| Formula | Space group | Method | net magnetic moment μ [Bohr magnetons per atom] |
|---|---|---|---|
| intermetallic FeCo₂Ni₄ | R3̄m | PW91 | 1.17 |
| MnNiSb6 | C2/m | PBE | 0.00 |
| manganese telluride MnTe | P6₃/mmc | PBE+rVV10L | 0.00 |
| CaNiCr3O8 | R-3m | PBE+U | 0.61 |